[PBEsol+U] cuprite (copper(I) oxide), (110) plane strained biaxially by +1%: energy relative to the unstrained structure = 0.258 meV atom⁻¹, direction-averaged in-plane stress σ_ip (positive for tension) = 0.361 GPa
[r²SCAN+SOC] orthorhombic cadmium orthostannate, (100) plane strained biaxially by -1.2%: energy relative to the unstrained structure = 2.858 meV atom⁻¹, direction-averaged in-plane stress σ_ip (positive for tension) = -3.058 GPa
[PET-OMat-S (machine-learned potential)] CSi₃ (P6̄m2), +2.25% biaxial strain parallel to (0001), zero out-of-plane strain: energy relative to the unstrained structure = 8.611 meV atom⁻¹, direction-averaged in-plane stress σ_ip (positive for tension) = 4.071 GPa
[MACE-MPA-0 (machine-learned potential)] Sc₂PbTiO₆ (R3), (0001) plane strained biaxially by +1.2%: energy relative to the unstrained structure = 3.214 meV atom⁻¹, direction-averaged in-plane stress σ_ip (positive for tension) = 3.311 GPa
[MACE-MPA-0 (machine-learned potential)] La₂CoNiO₆ (R3̄), +2.4% [112̄0]/[11̄00] shear strain: energy relative to the unstrained structure = 1.120 meV atom⁻¹, σ_shear = 1.240 GPa
[r²SCAN+D4] zinc indium selenide (ZnIn₂Se₄) (P4̄2m), (001) plane strained biaxially by +2%: energy relative to the unstrained structure = 3.387 meV atom⁻¹, direction-averaged in-plane stress σ_ip (positive for tension) = 0.978 GPa
[r2SCAN] Mg3ZnSe4 (Amm2), -2% biaxial strain in the (010) plane: energy relative to the unstrained structure = 5.352 meV atom⁻¹, direction-averaged in-plane stress σ_ip (positive for tension) = -1.636 GPa
[SevenNet-l3i5 (machine-learned potential)] TaRh₂ (Cmcm), (010) plane strained biaxially by -3.6%: energy relative to the unstrained structure = 38.35 meV atom⁻¹, direction-averaged in-plane stress σ_ip (positive for tension) = -12.29 GPa
[PBEsol] Cd₂MgHg₂ZnS₆ (Cm), (001) plane strained biaxially by -3%: energy relative to the unstrained structure = 10.39 meV atom⁻¹, direction-averaged in-plane stress σ_ip (positive for tension) = -2.383 GPa
[r2SCAN] indium tantalate (InTaO₄) (Cmmm), ε_[100] = -1%, uniaxial: energy relative to the unstrained structure = 1.864 meV atom⁻¹, uniaxial stress σ (positive in tension) = -4.459 GPa
[rigid-ion Morse (force field)] orthorhombic perovskite SZO (Pnma), +2% biaxial strain parallel to (001), zero out-of-plane strain: energy relative to the unstrained structure = 12.49 meV atom⁻¹, direction-averaged in-plane stress σ_ip (positive for tension) = 6.803 GPa
[PET-OMAD-S+D3(BJ) (machine-learned potential)] Ba₂LaBiO₆ (C2/m), -4.5% strain along the [010] axis, no transverse cell relaxation: energy relative to the unstrained structure = 18.48 meV atom⁻¹, uniaxial stress σ (positive in tension) = -8.414 GPa
[PBEsol] YScGaN₃ (P3m1), ε_[11̄00] = +0.5%, uniaxial: energy relative to the unstrained structure = 0.156 meV atom⁻¹, uniaxial stress σ (positive in tension) = 0.910 GPa
[rev-vdW-DF2] γ-indium monoselenide, ε_[112̄0] = -2.4%, uniaxial: energy relative to the unstrained structure = 3.087 meV atom⁻¹, uniaxial stress σ (positive in tension) = -1.344 GPa
[BEEF-vdW] rhombohedral BTO, (112̄0) plane strained biaxially by -0.8%: energy relative to the unstrained structure = 1.400 meV atom⁻¹, direction-averaged in-plane stress σ_ip (positive for tension) = -1.759 GPa
[PET-OMAD-S+D3(BJ) (machine-learned potential)] Sc2InGaN4 (P2/m), +2.4% biaxial strain in the (001) plane: energy relative to the unstrained structure = 16.79 meV atom⁻¹, direction-averaged in-plane stress σ_ip (positive for tension) = 9.944 GPa
[r2SCAN] ferroselite (iron diselenide), (010) plane strained biaxially by +3%: energy relative to the unstrained structure = 26.57 meV atom⁻¹, direction-averaged in-plane stress σ_ip (positive for tension) = 8.180 GPa
[PET-OMAD-S (machine-learned potential)] NbCo₂Cu (Fm3̄m), +1.5% biaxial strain parallel to (001), zero out-of-plane strain: energy relative to the unstrained structure = 6.966 meV atom⁻¹, direction-averaged in-plane stress σ_ip (positive for tension) = 5.965 GPa
[rigid-ion Morse (force field)] lithia (Li₂O) (P4₂/mnm), ε_[100] = -0.75%, uniaxial: energy relative to the unstrained structure = 0.047 meV atom⁻¹, uniaxial stress σ (positive in tension) = -0.215 GPa
[CHGNet 0.3.0 (machine-learned potential)] scheelite-type zirconium germanate, (001) plane strained biaxially by +3%: energy relative to the unstrained structure = 21.08 meV atom⁻¹, direction-averaged in-plane stress σ_ip (positive for tension) = 9.739 GPa
[SevenNet-l3i5 (machine-learned potential)] delta′-niobium mononitride, ε_[0001] = -1.6%, uniaxial: energy relative to the unstrained structure = 3.140 meV atom⁻¹, uniaxial stress σ (positive in tension) = -5.383 GPa
[HISS] GaAl₄AsSb₄ (R3m), +3% biaxial strain parallel to (0001), zero out-of-plane strain: energy relative to the unstrained structure = 22.33 meV atom⁻¹, direction-averaged in-plane stress σ_ip (positive for tension) = 4.038 GPa
[PBEsol] MgCdPt₂In₂ (P4̄m2), (001) plane strained biaxially by +1% (remark: doubtful): energy relative to the unstrained structure = 1.582 meV atom⁻¹
[r2SCAN] Ag₅Sn (P6̄2m), (0001) plane strained biaxially by +2% (remark: doubtful): energy relative to the unstrained structure = 6.870 meV atom⁻¹